formula  space group  method  result
hexagonal Zr<sub>2</sub>Si  P-62m  r2SCAN  imaginary part of the interband dielectric function at 3 eV 15; imaginary part of the interband dielectric function at 5 eV 8.2
TaPd2Pt4  C2/m  r2SCAN  imaginary part of the interband dielectric function at 3 eV 22; imaginary part of the interband dielectric function at 5 eV 7.5
orthorhombic NbPtAu  Cmcm  r2SCAN  imaginary part of the interband dielectric function at 3 eV 16; imaginary part of the interband dielectric function at 5 eV 12
tetragonal BaIn<sub>2</sub>Ge<sub>2</sub>  I4/mmm  r2SCAN  imaginary part of the interband dielectric function at 0.5 eV 16; imaginary part of the interband dielectric function at 0.75 eV 10; imaginary part of the interband dielectric function at 1 eV 6.1; imaginary part of the interband dielectric function at 1.25 eV 6.9; imaginary part of the interband dielectric function at 1.5 eV 13; imaginary part of the interband dielectric function at 2 eV 19
tetragonal Ce<sub>2</sub>NiN<sub>2</sub>  I4/mmm  r2SCAN  imaginary part of the interband dielectric function at 0.5 eV 59; imaginary part of the interband dielectric function at 0.75 eV 28; imaginary part of the interband dielectric function at 1 eV 12; imaginary part of the interband dielectric function at 1.25 eV 7.3; imaginary part of the interband dielectric function at 1.5 eV 8.8; imaginary part of the interband dielectric function at 2 eV 19
PdAgAuIn  F-43m  r2SCAN  imaginary part of the interband dielectric function at 0.5 eV 42; imaginary part of the interband dielectric function at 0.75 eV 8.9; imaginary part of the interband dielectric function at 1 eV 3.5; imaginary part of the interband dielectric function at 1.25 eV 1.8; imaginary part of the interband dielectric function at 1.5 eV 1.1; imaginary part of the interband dielectric function at 2 eV 1.3
tetragonal LaAgSbO  P4/nmm  r2SCAN  imaginary part of the interband dielectric function at 0.5 eV 9.6; imaginary part of the interband dielectric function at 0.75 eV 11; imaginary part of the interband dielectric function at 1 eV 8.7; imaginary part of the interband dielectric function at 1.25 eV 8.6; imaginary part of the interband dielectric function at 1.5 eV 4.9; imaginary part of the interband dielectric function at 2 eV 0.50
tetragonal La<sub>2</sub>NiPt<sub>3</sub>P<sub>4</sub>  P-4m2  r2SCAN  imaginary part of the interband dielectric function at 3 eV 12; imaginary part of the interband dielectric function at 5 eV 9.9
As2HoNi4  P42/mnm  r2SCAN  imaginary part of the interband dielectric function at 3 eV 9.7; imaginary part of the interband dielectric function at 5 eV 8.7
rhombohedral YSc<sub>2</sub>Ir<sub>9</sub>  R-3m  r2SCAN  imaginary part of the interband dielectric function at 3 eV 18; imaginary part of the interband dielectric function at 5 eV 9.0
orthorhombic MnFe<sub>2</sub>Sn<sub>3</sub>  Cmmm  r2SCAN  imaginary part of the interband dielectric function at 3 eV 10; imaginary part of the interband dielectric function at 5 eV 12
orthorhombic YIn<sub>4</sub>  Imma  r2SCAN  imaginary part of the interband dielectric function at 0.5 eV 141; imaginary part of the interband dielectric function at 0.75 eV 114; imaginary part of the interband dielectric function at 1 eV 69; imaginary part of the interband dielectric function at 1.25 eV 50; imaginary part of the interband dielectric function at 1.5 eV 45; imaginary part of the interband dielectric function at 2 eV 29
Ni2ZnAl  Fm-3m  r2SCAN  imaginary part of the interband dielectric function at 3 eV 4.9; imaginary part of the interband dielectric function at 5 eV 7.3
tetragonal ordered Hf<sub>0.2</sub>Ti<sub>0.8</sub>Rh  P4/mmm  r2SCAN  imaginary part of the interband dielectric function at 0.5 eV 86; imaginary part of the interband dielectric function at 0.75 eV 43; imaginary part of the interband dielectric function at 1 eV 23; imaginary part of the interband dielectric function at 1.25 eV 20; imaginary part of the interband dielectric function at 1.5 eV 19; imaginary part of the interband dielectric function at 2 eV 15
tetragonal Ti<sub>2</sub>WAl  P4/mmm  r2SCAN  imaginary part of the interband dielectric function at 0.5 eV 28; imaginary part of the interband dielectric function at 0.75 eV 26; imaginary part of the interband dielectric function at 1 eV 21; imaginary part of the interband dielectric function at 1.25 eV 25; imaginary part of the interband dielectric function at 1.5 eV 27; imaginary part of the interband dielectric function at 2 eV 25
tetragonal ScTi<sub>2</sub>V  P4/mmm  r2SCAN  imaginary part of the interband dielectric function at 3 eV 19; imaginary part of the interband dielectric function at 5 eV 6.5